{"formula": "N-incorporated SiO2 on 4H-SiC(11-20)", "case": "C atom (bonded to 1 H at 1.11 Å and 3 Si at 1.94 to 1.98 Å; bonded to the added H; 3.8 Å into the 4H-SiC from the interface) at interstitial H (charge +1; 4.8 Å into the 4H-SiC from the interface) in a stack", "xc": "r2SCAN ΔSCF on HSE06 geometries", "remark": "atoms' shifts narrowly missed their lab check; one small model of the interface", "C 1s core-level shift (CLS) referenced to the average binding energy inside the 4H-SiC with the defect absent [eV]": 1.64}
{"formula": "bare Cu2O (111) substrate", "case": "C atom (in C6H16NSi; bonded to 3 H and C; one of 4 alike) of reacted SiH3(NiPr2) (split into C6H16NSi (on Cu and O) and H (on Cu)), surface concentration Γ = 0.81 nm⁻²", "xc": "HSE06 ΔSCF on r2SCAN+rVV10 geometries", "remark": "not checked against measurements; another termination may be more stable; the surface is metastable, as it has a lower form; includes a rearrangement of the slab; other products may be lower", "C 1s core-level shift (CLS) from the line of C with bonds to 3 H and to C in gas-phase SiH3(NiPr2) [eV]": -0.16}
{"formula": "clean β-Si3N4(10-10) surface", "case": "C atom (in C6H6N; bonded to H and 2 C, and to Si of the surface) of reacted aniline (split into C6H6N (on Si) and H (on N)), surface concentration Γ = 0.76 nm⁻²", "xc": "r2SCAN ΔSCF on r2SCAN+rVV10 geometries", "remark": "not checked against measurements; other products may be lower; less sure, as electrons probably drifted into a level that the hole pulls down", "core-level C 1s binding-energy shift (relative to C bonded to H and 2 C in gaseous aniline, C-C 1.39 to 1.40 Å) [eV]": 1.60, "final-state (screening) part of the C 1s shift (relative to C bonded to H and 2 C in gaseous aniline, C-C 1.39 to 1.40 Å) [eV]": -1.17}
{"formula": "bare Al(111) surface", "case": "C atom (bonded to 2 F and C, and to Al of the surface; one of 2 alike) of intact adsorbed hexafluorobutadiene, surface concentration Γ = 0.91 nm⁻²", "xc": "RPBE ΔSCF on r2SCAN+rVV10 geometries", "remark": "not checked against measurements; at best metastable, as a reacted form is lower", "C 1s binding energy shift with respect to C bound to 2 F and another C in gaseous C4F6 (adsorbate-free surface's work function added) [eV]": -4.17}